{"compound": "In2Sb2Te5Se", "space_group": "Pm", "method": "HSE06+D3(BJ)", "formation energy [eV per atom]": -0.3}